We ran PBEsol on the band of the bend of SiH bonded to two Si (mixed with the bend of H bonded to two Si; the lower in wavenumber of 2 such; one mode per cell) at the reacting site after the step H* + H* → H2(g) (with both atoms from the first of two neighbouring top atoms that aren't dimerised (SiH-H and SiH-H); each site atom also has an outer H) on Si(001)(2×1)-H (cell area 2.4 nm²) (remark: not checked against measurements; the product may have lower forms) and found that its infrared band strength per cell for out-of-plane polarisation is 0.1 km/mol. When the band of the rock of CH2 bonded to C and N (mixed with the rock of CH3 bonded to C; rock of CH3 bonded to N; the higher in wavenumber of 2 such; one mode per cell) at the reacting site after the step N-H* + Hf(NEtMe)4 → N-Hf(NEtMe)3* + HNEtMe on (10-10) surface of AlN with one NH2 group bonded to each outermost aluminum and one hydrogen atom to each outermost nitrogen (cell area 0.9 nm²) is calculated with PBEsol (remark: not checked against measurements; the product may have lower forms), the infrared band strength per cell for out-of-plane polarisation is 4.2 km/mol. When the band of the N-H stretch of hydrogen-bonded NH bonded to two Si (2 modes per cell) on amorphous Si3N4 with 4.3 NH2/nm² and 4.3 NH/nm² (cell area 1.2 nm²) is calculated with rev-vdW-DF2 (remark: not checked against measurements; one small patch, and a learned potential made the glass), the infrared band strength per cell for out-of-plane polarisation is 51 km/mol. When the band of the torsion of OH bonded to Si (one mode per cell) at the reacting site after the step O-H* + SiMe2(NMe2)2 → O-SiMe2(NMe2)* + HNMe2 on α-cristobalite SiO2(101) slab bearing 4.9 single silanols (≡Si-OH) per square nanometer of surface (cell area 1.6 nm²) is calculated with rev-vdW-DF2 (remark: not checked against measurements; the product may have lower forms), the infrared band strength per cell for out-of-plane polarisation is 4.4 km/mol. When the band of the symmetric Ru-O stretch of OH bonded to three Ru (mixed with the skeletal bend at Ru bonded to O and 9 Ru; one mode per cell) at the reacting site after the step H2O → OH* + H* (H2O dissociates at a bond to H) on bare Ru(0001) (1.0 nm² cell) is calculated with PBEsol (remark: not checked against measurements; the product may have lower forms), the infrared band strength per cell for out-of-plane polarisation is 1.4 km/mol. We ran PBEsol on the band of the symmetric Si-Cl stretch of Cl bonded to Si (mixed with the motion of the slab's own bonds; skeletal bend at Si bonded to three Cl and O; one mode per cell) at the reacting site after the step O-H* + SiCl4 → O-SiCl3* + HCl on OH-terminated α-Al2O3(0001) with 15.3 bridging OH nm⁻² (cell area 1.4 nm²) (remark: not checked against measurements; the product may have lower forms; less sure, as it couples to atoms that were held; rough, from few k-points) and found that its IR intensity per cell summed over both in-plane directions is 13 km/mol. When the band of the antisymmetric deformation of CH3 bonded to Si (6 modes per cell) at the reacting site after the step Si-H* + SiMe3(NMe2) → Si-SiMe3* + HNMe2 on 4H-SiC(0001):H (1 H per top Si) (cell area 1.0 nm²) is calculated with r²SCAN+rVV10 (remark: not checked against measurements; the product may have lower forms), the infrared band strength per cell for out-of-plane polarisation is 3.7 km/mol. When the band of the bend of OH bonded to Hf (one mode per cell) at the reacting site before the step O-H* + SiMe2(NMe2)2 → O-SiMe2(NMe2)* + HNMe2 on HfO2(-111) (monoclinic, hydroxylated, terminal OH 2.3/nm², bridging OH 2.3/nm²) (cell area 1.3 nm²) is calculated with PBEsol (remark: not checked against measurements), the infrared band strength per cell for out-of-plane polarisation is 18 km/mol. We ran PBEsol on the band of the umbrella of CH3 bonded to Si (3 modes per cell) at the reacting site after the step Ge-H* + SiMe3(NMe2) → Ge-SiMe3* + HNMe2 on Ge(100)-(2×1) with the dangling bond of each dimer atom saturated by H (cell area 1.3 nm²) (remark: not checked against measurements; the product may have lower forms; rough, from few k-points) and found that its IR intensity per cell summed over both in-plane directions is 52 km/mol. When the band of the Hf-O stretch of O bonded to Hf and three Mg (mixed with the skeletal bend at Mg bonded to six O; bend of OH bonded to three Mg; one mode per cell) at the reacting site after the step O-H* + HfCl4 → O-HfCl3* + HCl on hydroxylated MgO(111), with 13.1 bridging OH per nm² (cell area 0.9 nm²) is calculated with PBEsol (remark: not checked against measurements; the product may have lower forms; rough, from few k-points), the IR intensity per cell summed over both in-plane directions is 450 km/mol. We ran rev-vdW-DF2 on the band of the Si-H stretch of SiH bonded to two Ge and Si (mixed with the Si-H stretch of SiH bonded to three Ge; 2 modes per cell) at the reacting site before the step Si-H* + Hf(NMe2)4 → Si-Hf(NMe2)3* + HNMe2 on dimerized 2×1 (100) surface of Si0.5Ge0.5 with one hydrogen atom chemisorbed on each dimer atom (cell area 1.2 nm²) (remark: not checked against measurements; one random arrangement of the alloy) and found that its infrared band strength per cell for out-of-plane polarisation is 46 km/mol. We ran r²SCAN+rVV10 on the band of the N-H stretch of NH bonded to C and two Cu (one mode per cell) at the reacting site after the step aniline → NHPh* + H* (aniline dissociates at a bond to H) on clean Cu(111) surface (cell area 0.9 nm²) (remark: not checked against measurements; the product may have lower forms) and found that its infrared band strength per cell for out-of-plane polarisation is 3.2 km/mol.